Simulation summary

Task: estimate the r²SCAN result for Ba2MoSnAs4 [Pnnm, #58].
Answer: density ρ 5.02 g cm⁻³, formation energy ΔE_cp relative to the most competing phases 171 meV atom⁻¹ and cohesive energy (E_coh) 3.72 eV atom⁻¹

Q: What does r2SCAN+rVV10 give for CsBaBi [F-43m]?
A: The magnetic moment per atom is 0.00 μB per atom.

Task: estimate the r²SCAN result for Rh2PtSn [Pmmn, #59].
Answer: density ρ 13.87 g cm⁻³, formation energy ΔE_cp relative to the most competing phases 60 meV atom⁻¹, cohesive energy (E_coh) 5.23 eV atom⁻¹ and density of states at the Fermi energy 1.07 per eV per atom

Q: What does r²SCAN give for ThTi6N2 [P21212, #18] (spin-paired calculation)?
A: The mean atomic volume is 15.6 Å^3/atom.

Task: estimate the r²SCAN result for the (10-10) Be4SiN4 surface [P63mc, #186].
Answer: WF 5.38 eV

Q: What does r²SCAN give for ScMo3Mn2Ru6Ga4 [R-3m]?
A: The mean atomic volume is 14.3 Å^3/atom.

Task: estimate the DFT-LDA result for PdIn [Pm-3m, #221].
Answer: mean atomic volume 16.6 Å^3/atom

Task: estimate the r2SCANh result for CsBi2CuS4 [Cmc21, #36].
Answer: calculated direct gap E_g^dir 1.28 eV, density ρ 5.69 g cm⁻³ and formation energy ΔE_cp relative to the most competing phases 9 meV atom⁻¹

Q: What does r2SCAN+U give for Nb2VO5 [Cc, #9]?
A: The mean atomic volume is 11.7 Å^3/atom.

Q: What does the RPA on formation and cohesion (on r2SCAN's orbitals) give for (C6H16O3N2)Cl2·H2O [P1, #1]?
A: The cohesive energy in the random-phase approximation is 3.84 eV atom⁻¹ and the E_f (RPA) is -0.53 eV atom⁻¹.

Task: estimate the r²SCAN result for Lu2Co3Ru [P63/mmc, #194].
Answer: bulk modulus B 141 GPa

Q: What does r2SCAN+rVV10 give for AlCrO4F [Pnma, #62]?
A: The formation energy from the elements is -2.55 eV atom⁻¹.

Q: What does r²SCAN give for Sn2Si [P-3m1]?
A: The calculated E_g is 0.00 eV.

Q: What does optB86b-vdW give for CuBi [P63/m, #176]?
A: The density ρ is 9.97 g cm⁻³, the formation energy ΔE_cp relative to the most competing phases is 143 meV atom⁻¹ and the density of states at the Fermi energy is 0.57 per eV per atom.

Q: What does GGA-PBEsol give for KSrRhNbO6 [Fddd, #70]?
A: The formation energy from the elements is -2.14 eV atom⁻¹.

Task: estimate the SCAN result for LiB2C5N [Pnma, #62].
Answer: formation energy from the elements -0.38 eV atom⁻¹